Compound  Symmetry  Case  Theory  Remark  Result
wurtzite ZnO  P63mc  Pt on Zn's site, charge +1, spin 1/2, about Cs symmetry, nucleus: Pt with 5 O at 2.03 to 2.21 Å, part of the defect and with the most spin  DFT-HSE06  transition-metal guests' couplings missed their lab check; much of the isotropic part may be the PAW potential's error; the orbital term is left out, and may be large  principal ¹⁹⁵Pt hyperfine value (smallest in size) 800 MHz; principal ¹⁹⁵Pt hyperfine value (middle in size) 1011 MHz; principal ¹⁹⁵Pt hyperfine value (largest in size) 1609 MHz; core-polarization part of the isotropic ¹⁹⁵Pt hyperfine coupling -1048 MHz
HBr adsorbed on α-cristobalite SiO2(101) with 4.9 single silanols per nm²  -  coverage 0.61 per nm², intact  ωB97M-V//r2SCAN+rVV10  the same calculation in r2SCAN+rVV10 missed its lab check  adsorption energy (negative if bound) -0.27 eV
Mo in place of one Ir atom 3.5 Å below the Si-terminated IrSi(011) surface  -  axes b < a < c  rev-vdW-DF2  this method missed its lab check on pure metals  substitution energy (Mo taken from solid Mo, Ir returned to solid Ir) 1.28 eV
SiFN(CH3)2 adsorbed on Si-terminated TaSi2(10-12)  -  -  rev-vdW-DF2  -  shortest bond from adsorbate N to surface Si 1.95 Å; shortest bond from adsorbate Si to surface Si 2.49 Å; shortest bond from adsorbate Si to surface Ta 2.61 Å; longest C-N bond length within the adsorbate 1.49 Å; N-Si bond length within the adsorbate 1.91 Å; Si-F bond length within the adsorbate 1.64 Å
the gas-phase dissociative ionization e⁻ + GaMe(NMe2) → Ga(NMe2) + CH3⁺ + 2 e⁻  -  -  B2GP-PLYP-D3(BJ)//ωB97X-D3(BJ)  not checked against measurements  thermochemical threshold energy at 0 K 10.84 eV
gallium nitride (GaN)  -  Na_Ga center, charge 0, spin 1, about Cs symmetry, nucleus: Na with 4 N at 2.18 to 2.25 Å, part of the defect, 2.25 Å from the atom with the most spin  DD-PBE0 on HSE06 geometries  the isotropic part lacks core polarization  isotropic ²³Na hyperfine coupling a -15.8 MHz; axial ²³Na hyperfine coupling b (A∥ = a + 2b) -5.42 MHz
dissociative electron attachment to gas-phase CoF(NH₂) producing CoF⁻ and NH₂  -  -  PBE0-D3(BJ)//ωB97X-D3(BJ)  not checked against measurements  thermochemical threshold energy at 0 K 2.05 eV
β-Si₃N₄(0001) functionalized with NH₂ at 6.0/nm² and NH at 6.0/nm²  -  band of the symmetric C-H stretch of CH2 bonded to two C (mixed with the symmetric C-H stretch of CH3 bonded to C; one mode per cell) at the reacting site after the step N-H* + Si(nPr)Cl3 → N-Si(nPr)Cl2* + HCl, 1.5 nm² cell  DFT-PBEsol  not checked against measurements; the product may have lower forms  infrared intensity (per cell, field normal to the surface) 2.7 km/mol
monoclinic HfO₂(001) after fluorination, with 7.6 F atoms/nm² in bridge sites  -  surface F atom (bonded to 2 Hf; 0.6 Å below the surface's top heavy atom; one of 4 alike)  r2SCAN on r2SCAN+rVV10 geometries  one of several forms of this termination; the surface is metastable, as it has a lower form  Bader charge of F (ground state) -0.76 e; Bader charge of F (with the core hole, counting its charge) 0.00 e
second intermediate in the aqueous cleavage of the Si-O bond of Si(OH)2-O in the ring Si(OH)2O(SiH2O)2 (a cluster model of strained SiO2) by water  -  3 further explicit waters, in pure water, associative path; at this point: adduct  B3LYP-D4/C-PCM  -  Si-O distance (bond to the leaving group) 1.681 Å
α-AlF₃(011̄2), 5c site  -  reaction Al* + 3 F* + SiI4(g) → Al vacancy + AlF2I(g) + SiFI3(g) at a top Al atom (originally bonded to 5 F), 1.92 nm² cell  r2SCAN+rVV10  this method missed its lab check on which materials etch  overall reaction energy per atom removed 5.44 eV
the gas-phase dissociation SnF2 → SnF + F  -  -  PBE0-D3(BJ)//ωB97X-D3(BJ)  not checked against measurements  bond dissociation energy at 0 K 5.10 eV
InGaZnO₄ in the amorphous state  -  O atom (bonded to 2 Ga and 1 Zn; to 1 In, 1 Ga and 1 Zn without the defect; 1.69 Å from the defect) at an O vacancy (charge +2; the missing O was bonded to 1 Ga and 3 Zn; nearest metals Zn at 2.1 Å, Zn at 2.1 Å, Ga at 2.1 Å, Zn at 2.3 Å and Ga at 3.1 Å)  DFT-r2SCAN  such values missed their lab check; a learned potential made the glass; the sign means little, as η is near 1  quadrupole coupling C_Q of ¹⁷O 4.61 MHz; field-gradient asymmetry η 0.92
shorted capacitor of wurtzite Al0.67Sc0.33N (0001) on Ti-ended TiN(111) and under Al(111)  -  8 cation planes thick, ordered alloy with zigzag chains of the rarer cation, rock-salt TiN and fcc Al strained to fit the film, abrupt single-domain model, polarized away from the top interface, planes counted from the interface that the polarization points away from  r2SCAN+rVV10  not checked against measurements; the bottom electrode is strained by up to 5.6%; an electrode reconstructed  density of states at the Fermi level in cation plane 1 0.022 per eV per cation; density of states at the Fermi level in cation plane 2 0.0023 per eV per cation; density of states at the Fermi level in cation plane 3 0.00036 per eV per cation; density of states at the Fermi level in cation plane 4 8.1e-05 per eV per cation; density of states at the Fermi level in cation plane 5 0.00019 per eV per cation; density of states at the Fermi level in cation plane 6 0.00088 per eV per cation
clean molybdenum (110) surface  -  dicarbonyl(methylcyclopentadienyl)(nitrosyl)molybdenum adsorbed on a full inhibitor layer of acetylacetone (enol) (bound by Hacac → C5H7O2* + ½ H2; 3.3 per nm²), 1.54 nm² cell  transition-state theory on optB88-vdW//r2SCAN+rVV10  not checked against measurements; with estimated vibrations  Arrhenius activation energy of molecular desorption (250 °C) 0.66 eV; log10 of the rate constant of molecular desorption in s⁻¹ (150 °C) 10.0; log10 of the rate constant of molecular desorption in s⁻¹ (250 °C) 11.5; log10 of the rate constant of molecular desorption in s⁻¹ (350 °C) 12.5
amorphous 10:1:1 indium-gallium-zinc oxide  -  O atom (neighbours Zn at 1.98 Å (which has 4 O), Zn at 1.99 Å (5 O), In at 2.13 Å (5 O), In at 2.14 Å (5 O)), defect-free, quenched sample 4, 1 eV broadening, energy scale calibrated to ZnO's measured peak  r2SCAN with a full core hole  not checked against measurements; a learned potential made the glass  peak cross-section of the O K-edge absorption (1st of 4 peaks) 1.07 Mb; peak cross-section of the O K-edge absorption (2nd of 4 peaks) 0.54 Mb; peak cross-section of the O K-edge absorption (3rd of 4 peaks) 0.51 Mb; peak cross-section of the O K-edge absorption (4th of 4 peaks) 0.66 Mb
As1 Ge1 Se1  #52  N_Se center  G0W0 from r2SCAN + r2SCAN+rVV10 relaxation energies  not converged with the cell's size; not checked against measurements  transition level above valence band (+1/0) 0.56 eV; transition level above valence band (0/-1) 0.88 eV
water molecule taken up intact or as two OH groups by an amorphous oxide of indium, gallium and zinc in the atomic ratio 3:1:1  -  mean over sites beside voids  DD-PBE0  a learned potential made the glass; not checked against measurements, and a related check on crystals missed  energy as two hydroxyls less that as the whole molecule -0.50 eV
wurtzite AlN(0001) film sandwiched between two Mo(110) electrodes under short-circuit boundary conditions  -  10 cation planes thick, bcc Mo strained to fit the film, abrupt single-domain model  PBEsol on r2SCAN+rVV10 geometries  not checked against measurements  out-of-plane electric field in the film (negative if it opposes the polarization) 2.7 MV/cm
rutile TiO₂/SnO₂ (101) superlattice  -  2 and 1 cation planes in turn, stress-free, space group P21/c, the ideal rutile cell's axes, single domain at 0 K and fixed strain  DFT (LDA)  the same calculation in r2SCAN+rVV10 missed its lab check; the rutile cell can't hold a distortion that may lower it; undoped rutile TiO2 comes out much too soft  permittivity between fields of ±1 MV/cm (normal to the layers) 31.2; polarization induced by 1 MV/cm (normal to the layers) 2.67 μC/cm²; energy density stored at 1 MV/cm (normal to the layers) 1.34 J/cm³
short-circuited metal-ferroelectric-metal capacitor of P4mm BaTiO₃(001) with RuO₂-terminated SrRuO₃(001) as the metal  -  25 cation planes thick, ending in BaO, cubic perovskite SrRuO3 strained to fit the film, abrupt single-domain model, planes counted from the interface that the polarization points away from  r2SCAN+rVV10  not checked against measurements  mean cation Bader charge in cation plane 7 1.56 e; mean cation Bader charge in cation plane 8 2.30 e; mean cation Bader charge in cation plane 9 1.56 e; mean cation Bader charge in cation plane 10 2.30 e; mean cation Bader charge in cation plane 11 1.56 e; mean cation Bader charge in cation plane 12 2.30 e
Ti-site co-substituted SrTiO₃ perovskite (1 Y + 1 Nb, 8-f.u. cell)  -  lowest arrangement found, stress-free, space group P1, pseudocubic axes a ≤ b ≤ c, single domain at 0 K and fixed strain  r2SCAN+rVV10 with PBEsol's Born charges and ε∞  this method missed its lab check; the cell is polar, so this may be a frozen ferroelectric's response; omits the quantum motion that keeps real SrTiO3 non-polar  lowest principal static permittivity 44.5; middle principal static permittivity 62.2; highest principal static permittivity 68.0
adsorbed CH₂F₂ on the distorted bare c-TaN(100) surface  -  coverage 0.65 per nm², intact  r2SCAN+rVV10  the thin slab distorts; the surface is metastable, as it has a lower form  net Bader charge on the adsorbate -0.05 e; work function change on adsorption -0.50 eV
O vacancy near the amorphous ZrO₂/amorphous Al₂O₃ interface  -  5.7 Å into the amorphous ZrO2 from interface 1, at a site bonded to 3 Zr  DFT-HSE06  one site in one model  net spin moment (charge state 0) 0.00 μB; shortest distance across the vacancy, Zr-Zr (charge state 0) 3.59 Å